Computed values

C12H10Br2FeN2O6 [P21/c]
functional: r²SCAN+rVV10
shear modulus: 12.3 GPa
modulus of elasticity in tension: 32.0 GPa
negative ratio of transverse to axial strain: 0.30
crystallographic density D_x: 2.35 g cm⁻³
incompressibility K: 23.3 GPa
universal anisotropy index A^U: 2.7

aluminum niobate (AlNbO4) [C2/m]
functional: r²SCAN
shear modulus: 73.8 GPa
modulus of elasticity in tension: 196 GPa
negative ratio of transverse to axial strain: 0.33
crystallographic density D_x: 4.32 g cm⁻³
incompressibility K: 193 GPa
universal anisotropy index A^U: 0.27

intermetallic MgRuGa [Amm2]
functional: r²SCAN
shear modulus: 71.6 GPa
modulus of elasticity in tension: 182 GPa
negative ratio of transverse to axial strain: 0.27
crystallographic density D_x: 7.31 g cm⁻³
incompressibility K: 134 GPa
universal anisotropy index A^U: 0.44

CuF2·2H2O [C2/m]
functional: r²SCAN+rVV10
shear modulus: 18.9 GPa
modulus of elasticity in tension: 50.2 GPa
negative ratio of transverse to axial strain: 0.33
crystallographic density D_x: 3.15 g cm⁻³
incompressibility K: 33.7 GPa
universal anisotropy index A^U: 4.0
lab value: density 2.93 g/cm³ (298 K, direct density measurement)

MgRh3Ga2 [P-3m1]
functional: r²SCAN
shear modulus: 94.8 GPa
modulus of elasticity in tension: 243 GPa
negative ratio of transverse to axial strain: 0.28
crystallographic density D_x: 9.52 g cm⁻³
incompressibility K: 186 GPa
universal anisotropy index A^U: 0.02

lanthanum yttrium oxide LaY15O24 [C2]
functional: r²SCAN
shear modulus: 63.6 GPa
modulus of elasticity in tension: 167 GPa
negative ratio of transverse to axial strain: 0.31
crystallographic density D_x: 5.09 g cm⁻³
incompressibility K: 146 GPa
universal anisotropy index A^U: 0.11

LaP5 [P21/m]
functional: r²SCAN
shear modulus: 26.0 GPa
modulus of elasticity in tension: 64.0 GPa
negative ratio of transverse to axial strain: 0.23
crystallographic density D_x: 3.71 g cm⁻³
incompressibility K: 21.4 GPa
universal anisotropy index A^U: 6.0

intermetallic Zr6AgAl [I4/mmm]
functional: r²SCAN
shear modulus: 28.1 GPa
modulus of elasticity in tension: 76.8 GPa
negative ratio of transverse to axial strain: 0.37
crystallographic density D_x: 6.51 g cm⁻³
incompressibility K: 93.4 GPa
universal anisotropy index A^U: 8.1

intermetallic ScHf3Mo8 [R3m]
functional: r²SCAN
shear modulus: 69.1 GPa
modulus of elasticity in tension: 186 GPa
negative ratio of transverse to axial strain: 0.34
crystallographic density D_x: 10.4 g cm⁻³
incompressibility K: 197 GPa
universal anisotropy index A^U: 0.06

intermetallic Ti2FeRh9 [P4/mmm]
functional: r²SCAN
shear modulus: 136 GPa
modulus of elasticity in tension: 345 GPa
negative ratio of transverse to axial strain: 0.27
crystallographic density D_x: 10.8 g cm⁻³
incompressibility K: 250 GPa
universal anisotropy index A^U: 0.56

intermetallic MgAg4Al2 [R-3m]
functional: r²SCAN
shear modulus: 26.6 GPa
modulus of elasticity in tension: 71.4 GPa
negative ratio of transverse to axial strain: 0.34
crystallographic density D_x: 6.85 g cm⁻³
incompressibility K: 69.3 GPa
universal anisotropy index A^U: 1.6

intermetallic In4Ga [P-1]
functional: r²SCAN
shear modulus: 6.0 GPa
modulus of elasticity in tension: 17.3 GPa
negative ratio of transverse to axial strain: 0.43
crystallographic density D_x: 7.09 g cm⁻³
incompressibility K: 40.0 GPa
universal anisotropy index A^U: 2.8

intermetallic VAgAu4 [Pmmm]
functional: r²SCAN
shear modulus: 30.4 GPa
modulus of elasticity in tension: 84.8 GPa
negative ratio of transverse to axial strain: 0.40
crystallographic density D_x: 15.3 g cm⁻³
incompressibility K: 133 GPa
universal anisotropy index A^U: 6.7

intermetallic Ru5GaAl6 [Immm]
functional: r²SCAN
shear modulus: 107 GPa
modulus of elasticity in tension: 273 GPa
negative ratio of transverse to axial strain: 0.27
crystallographic density D_x: 7.56 g cm⁻³
incompressibility K: 196 GPa
universal anisotropy index A^U: 0.24

VNi6Ga [P4/mmm]
functional: r²SCAN
shear modulus: 109 GPa
modulus of elasticity in tension: 281 GPa
negative ratio of transverse to axial strain: 0.29
crystallographic density D_x: 8.98 g cm⁻³
incompressibility K: 222 GPa
universal anisotropy index A^U: 0.66

ScCoIrSn [F-43m]
functional: r²SCAN
shear modulus: 75.4 GPa
modulus of elasticity in tension: 196 GPa
negative ratio of transverse to axial strain: 0.30
crystallographic density D_x: 10.7 g cm⁻³
incompressibility K: 161 GPa
universal anisotropy index A^U: 0.55